According to r²SCAN, Ni2RhPt6 (space group C2/m, no. 12) has an electronic density of states N(EF) with SO coupling of 0.74 per eV per atom and a cohesion energy calculated with SO coupling of 5.10 eV per atom.
According to r²SCAN, YSc2Ru3 (space group P4/mmm) has a ⟨ε2^inter⟩ (800–2500 nm) of 11.